Simulation summary

1. ZnIr7 (Fm-3m, cubic): r²SCAN small-sphere absorption in water over the 400–700 nm range 9.2 μm²/μm³, small-sphere absorption in water over the 700–1350 nm range 1.9 μm²/μm³
2. SnGa7Sr2 (P-4m2, tetragonal): r²SCAN small-sphere absorption in water over the 400–700 nm range 10 μm²/μm³, small-sphere absorption in water over the 700–1350 nm range 4.0 μm²/μm³
3. ZnMnZr2 (P4/mmm, tetragonal): r²SCAN small-sphere absorption in water over the 400–700 nm range 16 μm²/μm³, small-sphere absorption in water over the 700–1350 nm range 5.8 μm²/μm³
4. PtSr2SbN (P4/mmm, tetragonal): r2SCAN+rVV10 small-sphere absorption in water over the 400–700 nm range 21 μm²/μm³, small-sphere absorption in water over the 700–1350 nm range 3.1 μm²/μm³